Calculated properties

[PBEsol] Mo in No. 229, kink in the step along [1-11] on the (110) surface, unreconstructed, from the vicinal (13 11 -4) surface with kinks 9.0 Å apart and terraces 9.2 Å wide (remark: not checked against measurements; depends on the convention for the step's length, here its perpendicular projection): kink formation energy (of one of its two sorts of kink) = 213 meV
[LDA on rescaled PBEsol geometries] Rh in Fm-3m, kink in the A step (close-packed, with a square microfacet) on the (111) surface, unreconstructed, from the vicinal (9 7 13) surface with kinks 6.7 Å apart and terraces 8.9 Å wide (remark: the same calculation in r2SCAN+rVV10 missed its lab check): E_kink = 246 meV, average thermal kink spacing estimated at 25 °C for non-interacting kinks = 2000 nm, average thermal kink spacing estimated at 200 °C for non-interacting kinks = 57 nm, average thermal kink spacing estimated at 400 °C for non-interacting kinks = 9.6 nm
[r2SCAN+rVV10 on rescaled PBEsol geometries] Cu in No. 225, kink in the A step (close-packed, with a square microfacet) on the (111) surface, unreconstructed, from the vicinal (15 13 23) surface with kinks 11.4 Å apart and terraces 8.3 Å wide (remark: this method missed its lab check; not converged with the slab's thickness or the k-mesh): E_kink = 146 meV, average thermal kink spacing estimated at 25 °C for non-interacting kinks = 37 nm, average thermal kink spacing estimated at 200 °C for non-interacting kinks = 4.8 nm, average thermal kink spacing estimated at 400 °C for non-interacting kinks = 1.8 nm
[r2SCAN+rVV10 on rescaled PBEsol geometries] TiN in Fm-3m, kink in the step along [010] on the (100) surface, unreconstructed, from the vicinal (21 -1 5) surface with kinks 10.5 Å apart and terraces 8.8 Å wide, mean of its two sorts of kink (remark: this method missed its lab check; a single point with large forces left, so relaxing it would change the energy; run without spin, though a magnetic state lies lower): E_kink = 456 meV